## amorphous InGaZnO4 (cooled at 3 K/ps), Ga atom (with a share of the trapped electrons; neighbours O at 1.89, 1.89 and 1.99 Å; nearest metal Zn at 2.50 Å; 1.43 Å from the defect) at an O vacancy holding one H (charge -1; as H on metal; the missing O was bonded to 2 Ga and 1 Zn; nearest metals Zn at 1.4 Å, Ga at 1.4 Å, Ga at 2.0 Å, Zn at 3.4 Å and Zn at 3.7 Å)
HSE06 ΔSCF on r2SCAN geometries results
remark: not checked against measurements; a learned potential made the glass; it may ionize in a larger cell; metals trap two of the electrons, and in HSE06 such forms are almost never as stable as charge +1; without the cell's charged background, about 0.2 eV higher per unit of positive charge
core-level Ga 2p binding-energy shift (relative to its element's mean in the defect-free film): -0.89 eV